Computed values

Task: estimate the HSE06 result for rhombohedral scandium gallium oxide (ScGaO3) (R3c) (on the lattice of ScAlO3).
Answer: calculated band gap Eg 6.66 eV

Task: estimate the r2SCAN+SOC result for trigonal tungsten niobium chromium nitride (W2NbCrN4) (P3m1) (+2% biaxial strain in the (0001) plane, other dimensions held).
Answer: calculated band gap Eg 0.00 eV